Calculated properties

binary-encounter-Bethe (BEB) theory on Hartree-Fock orbitals with an ωB97M-V threshold run on gaseous S(OEt)2, name: diethoxosulfur (remark: not checked against measurements) finished: electron energy at the peak of the ionization cross section = 80 eV
RPBE//rev-vdW-DF2 run on Ir(100): cyclo[CH2CH2CH2CH2CH2]* → cyclo[CH2CH2CH2CH2CH]* + H* (remark: not checked against measurements) finished: reaction energy (each species adsorbed separately) = -0.13 eV
r2SCAN meta-GGA run on HfSiO4 in I41/amd, Si on Hf's site next to interstitial H, charge -1 finished: Bader charge of Si (one atom 0.7 Å from the defect's centre) = 2.98 e, Bader charge of O (one atom 2.0 Å from the defect's centre) = -1.61 e, Bader charge of O (mean over 2 atoms 2.1 Å from the defect's centre) = -1.60 e, Bader charge of O (one atom 2.3 Å from the defect's centre) = -1.47 e, Bader charge of O (mean over 2 atoms 2.4 Å from the defect's centre) = -1.48 e, Bader charge of O (one atom 2.5 Å from the defect's centre) = -1.48 e
r2SCAN meta-GGA run on N vacancy in the near-interface region of Si3N4 on polar-face Al0.25Ga0.75N, 3.3 Å into the Al0.25Ga0.75N from interface 2, the N face, (000-1), of Al0.25Ga0.75N against Si3N4, total charge +2, reaction: H in the N vacancy → the vacancy + H on a nearby anion (remark: one path at one site in one model; not checked against measurements) finished: reaction energy (final less initial state) = -0.52 eV
r²SCAN+rVV10 run on a-InGaZnO4 (6.9 OH/nm²), band of the antisymmetric Al-C stretch of CH3 bonded to Al (mixed with the skeletal bend at Al bonded to two C and two O; one mode per cell) at the reacting site after the step O-H* + AlMe3 → O-AlMe2* + CH4, 1.2 nm² cell (remark: not checked against measurements; one small patch, and a learned potential made the glass; the product may have lower forms) finished: infrared intensity (per cell, field normal to the surface) = 5.6 km/mol
rev-vdW-DF2 run on single hydrogen atom supported on bare m-ZrO2(-111) (remark: the same calculation in r2SCAN+rVV10 missed its lab check on barriers; it may desorb before it hops; the saddle lies beneath the surface) finished: hopping diffusion barrier in the second easiest direction = 1.825 eV
HSE06 + a hydrogenic model with r²SCAN's band mass run on zinc-blende GaP in F-43m, Be on Ga's site (remark: not checked against measurements) finished: transition level above valence band (0/-1) = 0.06 eV, transition level below conduction band (0/-1) = 2.20 eV; vs experiment: GaP (zincblende, F-43m): defect level above the valence band = 0.0566 eV (for Be, acceptor, Ga site)
DD-r²SCAN + one-dimensional multiphonon theory with HSE06 coupling run on diamond-cubic Ge in Fd-3m, As on Ge's site next to a vacancy of Ge, net spin 1 μB at charge -2 and 0 μB at charge -3 (remark: less sure for a partly filled level; depends on the cell's size; other routes probably dominate; such values missed their lab check badly, and real capture can be far faster) finished: direct multiphonon capture cross-section at 300 K (electron capture at charge -2) = 3.8e-17 cm²
a mean-field microkinetic model on rev-vdW-DF2 (worse than guessing on published processes) run on RhCp(CO)2 + H2O thermal ALD of Rh on an Rh(111) substrate, doses: 10 Pa for 2 s then 100 Pa for 10 s, with 5 s purges (remark: this model missed its lab check; the model has no sink for the precursor's carbon, so any that stays limits growth; self-limited growth, with solid C favoured; the cycles swing, perhaps falsely, and their mean is taken) finished: net Rh growth per cycle (400 °C) = 1.8 atoms/nm²
PBE0-D3(BJ)/SMD//B3LYP-D4 run on hydrolytic cleavage of the silicon–oxygen bond of the SiO2 model compound Si(OSiH3)(OH)2-OSiH3 by H2O in an aqueous medium, 4 further explicit waters, in pure water, associative path (remark: this method missed its lab check) finished: Gibbs energy barrier at 25 °C (largest rise from the reactants or any minimum reached first) = 75.6 kJ/mol, log10 of the Eyring rate per bond in s⁻¹ (25 °C, in pure water) = -0.4
HSE06 on r²SCAN geometries run on amorphous indium-zinc oxide (2:1 In:Zn), Zn atom (bonded to 4 O; 2.46 Å from the defect) at interstitial H (charge -1; as a hydroxyl; nearest metals Zn at 2.5 Å, In at 2.5 Å, Zn at 2.5 Å, In at 2.9 Å and Zn at 3.1 Å) (remark: such values missed their lab check; a learned potential made the glass; it may ionize in a larger cell; metals trap two of the electrons, and in HSE06 such forms are almost never as stable as charge +1) finished: quadrupole coupling C_Q of ⁶⁷Zn = 16.1 MHz
r2SCAN meta-GGA run on wz-AlN:Mg,Hf with 8.33% Mg and 8.33% Hf as percentages of all cation sites, (0001) film at -2% biaxial strain, one quasi-random Al40Mg4Hf4N48 cell, uniform polarization reversal through the layered hexagonal structure (remark: not checked against measurements) finished: switching barrier = 479.0 meV per formula unit, energy of the reversed state relative to the start, with the dopants left in place = 6.2 meV per formula unit, spontaneous polarization (half the charge switched along c) = 135.0 μC/cm²
PBE0-D3(BJ)//ωB97X-D3(BJ) run on gas-phase ligand exchange between InH(CH3)2 and BH3 to form InH2(CH3) and BH2CH3 (remark: not checked against measurements) finished: reaction enthalpy at 298 K = -39.6 kJ/mol
ωB97M-V/SMD//B3LYP-D4 with no outer waters run on aqueous [Hg(C2H7NO)2]²⁺, roughly seesaw, singlet, ligand bound by 2 alcohol OH and 2 amine N, protonated at coordinated alcohol O ×2; ligand, in any protonation state: ethanolamine finished: intrinsic atomic orbital charge on Hg = 1.34 e, mean intrinsic atomic orbital charge per ethanolamine ligand = 0.33 e, intrinsic atomic orbital charge on the most positive H = 0.421 e
LAK on r²SCAN geometries run on amorphous oxide with a metal composition of In:Ga:Zn = 1:2:1, O atom (bonded to 2 In and 2 Zn; 3.10 Å from the defect) at an O vacancy (charge 0; the missing O was bonded to 1 In, 1 Ga and 1 Zn; nearest metals In at 1.3 Å, Ga at 1.7 Å, Zn at 3.2 Å, In at 3.4 Å and Zn at 3.5 Å) (remark: such values missed their lab check; a learned potential made the glass; includes a lasting rearrangement of the glass) finished: quadrupole coupling C_Q of ¹⁷O = 1.73 MHz
TASK on r²SCAN geometries run on GaP (F-43m) with Mg on 3.12% of the Ga sites (7.7×10²⁰ cm⁻³), periodic array of neutral dopants, at the undoped r2SCAN lattice, no spin-orbit coupling (remark: not checked against measurements) finished: Fermi level below the valence band edge = 0.211 eV, Fermi level below the conduction band edge = 2.571 eV
G0W0@ωB97X-D3(BJ)//ωB97X-D3(BJ) run on gaseous TaCl3(OtBu), name: (tert-butoxo)trichlorotantalum (remark: not checked against measurements) finished: binding energy of occupied level 1 (counted from the highest, with levels of like energy grouped) = 7.0 eV, binding energy of occupied level 2 (counted from the highest, with levels of like energy grouped) = 11.2 eV, binding energy of occupied level 3 (counted from the highest, with levels of like energy grouped) = 11.4 eV, binding energy of occupied level 4 (counted from the highest, with levels of like energy grouped) = 11.5 eV, binding energy of occupied level 5 (counted from the highest, with levels of like energy grouped) = 11.8 eV, binding energy of occupied level 6 (counted from the highest, with levels of like energy grouped) = 12.1 eV
DFT (PBEsol) run on wurtzite-type ZnS with calcium substituted on 41.7% of the cation sites, stress-free, one quasi-random Zn28Ca20S48 cell (remark: not checked against measurements) finished: lattice constant a = 4.145 Å, lattice constant c = 6.101 Å
r²SCAN+rVV10//rev-vdW-DF2 run on reaction SiH3CH3* → CH3* + SiH3* on Si-terminated Mo3Si(110) precovered with 7.4 CH3 per nm², 1.35 nm² cell (remark: the same calculation in rev-vdW-DF2 missed its lab check on clean surfaces' barriers; the layer rearranges into a higher form than its reference, and a lower one may exist; the layer has a lower arrangement that the search missed) finished: activation barrier from the adsorbed reactant = 0.90 eV
HSE06 ΔSCF on r²SCAN+rVV10 geometries run on bare β-Si3N4(10-10), Cl atom (in BCl2; bonded to B; one of 2 alike) of reacted BCl3 (split into BCl2 (on N) and Cl (on Si)), coverage 0.76 per nm² (remark: not checked against measurements; other products may be lower) finished: core-level Cl 2p3/2 binding-energy shift (relative to Cl bonded to B in gaseous BCl3) = -1.50 eV
r²SCAN ΔSCF run on bixbyite In2O3 in Ia-3, Si on In's site next to Ti on In's site, charge +2, on the In site with 6 O at 2.13 to 2.23 Å, atom: O with 1 Si at 1.69 Å and 2 In at 2.33 to 2.47 Å, 1.7 Å from the defect (remark: such values missed their lab check) finished: core-level O 1s binding-energy shift (relative to the perfect crystal) = 1.16 eV, initial-state part of the O 1s shift (relative to the perfect crystal) = 0.82 eV, final-state (screening) part of the O 1s shift (relative to the perfect crystal) = 0.34 eV
HISS run on Si dangling bond (backed by two C and one N) with added NH2 near the interface of nitrided SiO2 on 4H-SiC(11-20), 0.7 Å into the 4H-SiC from interface 1 (remark: one site in one model; the site was built around H, so may be tight; a lower structure may be missing; its depth differs with its charge; not checked against measurements) finished: binding energy (positive if bound) relative to a free NH2 radical (charge 0 before and after) = 4.60 eV, binding energy (positive if bound) relative to a free NH2 radical (Fermi level at the VBM of 4H-SiC) = 2.97 eV, binding energy (positive if bound) relative to a free NH2 radical (Fermi level at mid-gap of 4H-SiC) = 4.60 eV, binding energy (positive if bound) relative to a free NH2 radical (Fermi level at the CBM of 4H-SiC) = 4.15 eV
r2SCAN meta-GGA run on amorphous indium-zinc oxide (1:2 In:Zn), Zn atom (bonded to 4 O; 3.88 Å from the defect) (the lower in coupling of 2 such) at an O vacancy (charge 0; the missing O was bonded to 4 Zn; nearest metals Zn at 1.6 Å, Zn at 1.7 Å, Zn at 1.8 Å, Zn at 2.4 Å and Zn at 3.4 Å) (remark: such values missed their lab check; a learned potential made the glass) finished: quadrupole coupling C_Q of ⁶⁷Zn = 15.3 MHz, field-gradient asymmetry η = 0.65
LAK on r²SCAN geometries run on AlP (F-43m) with Sn on 6.25% of the Al sites (1.5×10²¹ cm⁻³), periodic array of neutral dopants, at the undoped r2SCAN lattice, no spin-orbit coupling (remark: the same calculation in HSE06 missed its lab check) finished: optical effective mass of the electrons = 0.536 m_e, unscreened plasma energy = 1.98 eV
HSE06-D3(BJ)//r²SCAN+rVV10 run on InF3 (01-12), ligand transfer F* + SiCl2(CH3)2 → Cl* + SiFCl(CH3)2, which hands Cl to a top In atom (originally bonded to 6 F), 1.17 nm² cell (remark: not checked against measurements) finished: energy of the most strongly bound state found (relative to the separated reactants) = -1.41 eV, reaction energy (from the most strongly bound state found to the separated products) = 0.60 eV
DFT-LDA run on AlN in the NaCl (B1) structure containing 8.33% yttrium on the metal sites, stress-free, one quasi-random Al44Y4N48 cell (remark: the same calculation in r2SCAN+rVV10 missed its lab check) finished: energy relative to the wurtzite phase = 202.9 meV per formula unit
LAK on r²SCAN geometries run on amorphous oxide with a metal composition of In:Ga:Zn = 1:3:6, O atom (bonded to 1 In, 1 Ga and 2 Zn; 2.84 Å from the defect) at an O vacancy (charge 0; the missing O was bonded to 1 In, 1 Ga and 2 Zn; nearest metals Zn at 1.6 Å, Zn at 1.7 Å, In at 2.2 Å, Ga at 2.4 Å and Zn at 2.8 Å) (remark: such values missed their lab check; a learned potential made the glass; the sign means little, as η is near 1) finished: quadrupole coupling C_Q of ¹⁷O = -4.68 MHz
B3LYP-D4/C-PCM run on aqueous cleavage of the Si-O bond of Si(OH)-O at a corner of the cube Si8O12, whose other corners bear H (a cluster model of SiO2) by water (helped by H3PO4), 3 further explicit waters, etchant at 1 mol/L, associative path (remark: this method missed its lab check) finished: Gibbs energy rise at 25 °C (between the two points that set ωB97M-V's barrier) = 88.4 kJ/mol
HSEsol run on zinc-blende ZnSe, P incorporated on the Se sublattice, in its lowest form at each charge (remark: not checked against measurements) finished: transition level above valence band (+1/0) = 0.17 eV, pressure coefficient of the transition level's height above the valence band (+1/0) = -121 meV/GPa, pressure coefficient of the transition level's depth below the conduction band (+1/0) = 188 meV/GPa
RPBE//rev-vdW-DF2 run on elementary step WOCl4* → WCl4* + O* on the Si termination of tetragonal WSi2(112) at 7.2 nm⁻² H precoverage, 1.24 nm² cell (remark: the layer rearranges into a higher form than its reference, and a lower one may exist; DFT didn't follow the whole path; the reactant is unbound in this method, so this means little) finished: activation barrier from the adsorbed reactant = 1.21 eV
DFT (PBEsol) run on Co in No. 225, F atom adsorption on the (111) surface, unreconstructed, with the B step (close-packed, with a triangular microfacet), on the vicinal (332) surface with terraces 11.3 Å wide, one F per 7.3 Å of step (remark: the same calculation in r2SCAN+rVV10 missed its lab check) finished: binding energy to the step (from its best terrace site to its best step site, positive if it gathers at steps) = 0.53 eV, change in the step energy per length (on moving the F from the terrace to the step) = -73 meV/Å, log10 of the ratio of its best step site's occupancy to its best terrace site's (dilute Boltzmann estimate at 25 °C) = 9.0, log10 of the ratio of its best step site's occupancy to its best terrace site's (dilute Boltzmann estimate at 200 °C) = 5.7, log10 of the ratio of its best step site's occupancy to its best terrace site's (dilute Boltzmann estimate at 400 °C) = 4.0
LAK on r²SCAN geometries run on amorphous indium-gallium oxide (2:1 In:Ga), In atom (bonded to 7 O; to 6 O without the defect; 3.50 Å from the defect) at interstitial H (charge -1; as a hydroxyl; nearest metals In at 2.5 Å, Ga at 2.7 Å, In at 2.8 Å, In at 2.8 Å and Ga at 2.9 Å) (remark: such values missed their lab check, which had only other elements; a learned potential made the glass; it may ionize in a larger cell; metals trap two of the electrons, and in HSE06 such forms are almost never as stable as charge +1; includes a lasting rearrangement of the glass) finished: quadrupole coupling C_Q of ¹¹⁵In = 171 MHz